HSE gives Pt_W defect in a free-standing 2H-WSe2 monolayer (remark: a hybrid suits the metal reservoir poorly; a lower bound, as the guest's own compounds aren't counted; not checked against measurements) a ΔEf, neutral charge state, W-rich, Pt supplied by fcc Pt of 3.58 eV and a ΔEf, neutral charge state, Se-rich, Pt supplied by fcc Pt of 1.64 eV.